Computed values

r²SCAN+rVV10 predicts that SrCa₈As₆ (space group R3̄) (for T = 300 K) has a median MFP of heat-carrying phonons of 24 nm, a median heat-carrier speed of 2.9 km/s and a median τ of heat-carrying phonons of 6.9 ps.

DFT-r2SCAN predicts that Ca2MgTeO6 (space group P21/c) has a Fröhlich polaron constant α of conduction electrons of 2.34, an electron polaron binding energy of 164 meV, a polaronic electron mass of 0.93 m_0 and an effective LO phonon energy ħω_LO of 68 meV.